First-principles data

According to r²SCAN+rVV10 with HSE06 band edges, a Zr2N2S(0001)/SrGd2O4(100) stack (remark: 4f levels left out) has a valence offset (film less substrate) of 1.27 eV and a conduction offset (film less substrate) of -2.38 eV.
According to r²SCAN+rVV10 with HSE06 band edges, Pnnm CrB4(101) on Fm-3m CaS(100) (remark: this method failed a lab check: a barrier's change between two metals on one substrate) has an electron barrier of 1.38 eV and a hole barrier of 2.01 eV.